Simulation summary

Within PBEsol+DMFT, the (100) face of YRuZn2 intermetallic [I4/mmm] (film thickness 4.0 Å) is found to have a highest long-lived on-site d-electron moment in the paramagnetic (PM) phase of 0.109 μ_B, a max. instantaneous d moment of 1.400 μ_B and a quasiparticle mass enhancement of 1.087. Within PBEsol, the (101) surface of Sm2Ti2O5S2 [I4/mmm] (3.7 Å film) is found to have a mean NN distance of 2.085 Å, a slab thickness between the outermost nuclei of 2.607 Å and a shortest interatomic distance of 1.760 Å. Within TPSS, a Li-for-Ge substitution (Li_Ge) in Ti5Ge3 (titanium germanide) [P63/mcm] (16.7% Li-doped) is found to have a N(E) within ~0.4 eV of EF of 0.904 states/eV per atom. A Cu-for-Si substitution (Cu_Si) in β-moly disilicide [P6222] (substituted fraction x = 1/18) was studied in r²SCAN, where its a-axis lattice constant equals 4.621 Å, its c lattice constant equals 6.492 Å, its average distance from the impurity site to the 10 nearest atoms equals 2.597 Å and its per-atom volume change ΔV/V0 equals 0.246 %. A neutral Mo vacancy in MoPtPdNi [P4mm] (32-atom cell) was studied in r²SCAN, where its average displacement of first-nearest-neighbor atoms away from the defect site equals -0.061 Å and its maximum host-atom displacement Δr_max equals 0.111 Å. Within PBEsol, a (110) thin film of VNi intermetallic (t_film ≈ 9 Å, surface ∥ parent {100}_cubic, outermost Ni → Pd) is found to have a N(E) within ~0.2 eV of EF of 1.353 states/eV per atom. Within HSE06, MgScIrNi intermetallic [F-43m] is found to have a N(E) within ~0.2 eV of EF of 0.287 states/eV per atom and a Fermi-surface average of vF of 5.149 10⁵ m/s. Within HSE06, an Ag-for-Cu substitution (Ag_Cu) in CuWO3F2 [P21/m] (substituted fraction x = 1/4) (remark: doubtful) is found to have a calculated largest Eg near the Fermi energy of 2.539 eV. The (100) surface of Zr2Ni2Au [P4/mbm] (10.4 Å film) was studied in HSE06, where its electron work function equals 3.5 eV. Within HSE06, the (10-10) surface of SrPb2Te3 [P-3m1] (11.9 Å film) is found to have a calculated VBM–CBM gap of 1.3 eV. Within r²SCAN, a neutral V vacancy (10-fold site) in TiV2WSi8 [P2] (36-atom cell) is found to have a N(E) within ~0.4 eV of EF of 0.359 states/eV per atom. Within r2SCAN+D3(BJ), Mo3WS4Se4 [Pm] is found to have a median photon energy of the optical transitions of 4.052 eV and a ΔH_mix relative to WSSe (Pnnm) and MoSSe (Pnnm) of -1.128 meV per atom. Hf2AsP [P63/mmc] was studied in SCAN+rVV10 (remark: doubtful: it includes the strain energy of another functional's geometry), where its ΔEf equals -1.3 eV/atom. A freestanding sheet of YFBr2 [Immm] (2-layer-thick film) was studied in rVV10, where its cleavage energy Ecl equals 0.2 J m⁻². Ta4BiS7 [C2/m] (close pair) was studied in rVV10 (remark: doubtful: the cells may differ in a second way, such as a distortion that only some of them made, so their differences needn't come from the stated change), where its E(pair) − E(isolated defects) equals -0.142 eV. GaGe3C3N [Pm] was studied in HSE06, where its Debye temperature derived from elastic moduli equals 727.3 K. Within MACE-MPA-0 (machine-learned potential), Rh3Sn intermetallic [P63/mmc] is found to have a V/N of 15 Å^3/atom. Within vdW-DF-C09, neutral interstitial Si (Si_i) in LaSi2TaO8 [I-4] (24-atom cell, chemical potentials of the pure elements) (remark: doubtful: it includes the strain energy of another functional's geometry) is found to have an E_form of 4.7 eV. Within PBEsol, a Ge-for-O substitution (Ge_O) (next to 4 La) in pyrochlore-type lanthanum zirconium oxide (substituted fraction x = 1/28) is found to have a substitutional energy of 10.9 eV. Within HSEsol, the (010) face of BaCuBiSe3 (barium copper bismuth selenide) [P21/m] (film thickness 8.3 Å) is found to have an electron affinity (EA) of 3.1 eV. Within PBEsol, a (010) thin film of Ba2PtAuAl4 intermetallic (~8 Å thick, indexed on the ordered crystal's axes, outermost Al replaced by In) is found to have a N(E) within ~0.2 eV of EF of 0.776 states/eV per atom. Y2Sc8AlGaN12 [Cm] was studied in PBEsol (remark: doubtful: it relaxed to a cell whose proportions differ from the given one's by over 8%), where its bulk modulus B equals 206 GPa. A Ga-for-Zn substitution (Ga_Zn) (site 2 of 2) in zinc orthosilicate-I (substituted fraction x = 1/12) was studied in r²SCAN (remark: doubtful), where its substitutional energy equals 1.2 eV. Within r²SCAN, a Si-for-C substitution (Si_C) (site 2 of 2) in HfNb2Ti3C6 (hafnium niobium titanium carbide) [C2/m] (substituted fraction x = 1/18) is found to have a N(E) within ~0.4 eV of EF of 0.276 states/eV per atom.